First-principles data

When orthorhombic Au₂ZrMg₃ (space group No. 26) is calculated with DFT (r2SCAN), the states at the Fermi level per eV per atom of its element (Zr 4d) is 1.42 and the states at the Fermi level per eV per atom of its element (Au 5d) is 0.071. When Cr6NiRh5 (space group Immm) is calculated with DFT (r2SCAN), the states at the Fermi level per eV per atom of its element (Cr 3d) is 0.95, the states at the Fermi level per eV per atom of its element (Ni 3d) is 0.68 and the states at the Fermi level per eV per atom of its element (Rh 4d) is 0.72. When orthorhombic CoFe₇ (space group No. 47) is calculated with DFT (r2SCAN), the states at the Fermi level per eV per atom of its element (Fe 3d) is 0.57 and the states at the Fermi level per eV per atom of its element (Co 3d) is 0.20. When tetragonal Ni₂ScP₂ (space group No. 129) is calculated with DFT (r2SCAN), the states at the Fermi level per eV per atom of its element (Sc 3d) is 0.43, the states at the Fermi level per eV per atom of its element (Ni 3d) is 0.36 and the states at the Fermi level per eV per atom of its element (P 3p) is 0.19.